Simulation summary

Compound  Case  Theory  Remark  Result
α-cristobalite SiO2(101) slab with single (Q3) silanols at a coverage of 4.9 nm⁻²  Ta atom (bonded to 5 I, and to O of the surface) of intact adsorbed TaI5, 0.61 nm⁻² coverage  r2SCAN ΔSCF on r2SCAN+rVV10 geometries  its lab check passed, but had no case like this; its calibration, in a metal, may not carry over; less sure for a transition metal in a compound  core-level Ta 4f7/2 binding energy (from the vacuum level of the adsorbate-free surface, calibrated to one measured line) 32.00 eV
m-HfO2(-111), bare before treatment, with S on O sites at 5.3 nm⁻²  recoil ejection of HfS3 from the surface, 17.5 eV recoil along the outward surface normal applied to HfS3 as a unit, bridging ligands included, 3 Hf-O and 5 S-Hf surface bonds, Hf 1.44 Å beneath the topmost atom, 1.31 nm² supercell, T = 0 K, single MD trajectory, fragment taken as the kicked atoms with any ligands carried along, less any that detached  r2SCAN molecular dynamics  -  force pulling the departing fragment back (at 176.72 fs) 2.96 eV/Å; force pulling the departing fragment back (at 194.71 fs) 1.25 eV/Å; force pulling the departing fragment back (at 223.99 fs) 0.43 eV/Å; force pulling the departing fragment back (at 271.9 fs) 0.36 eV/Å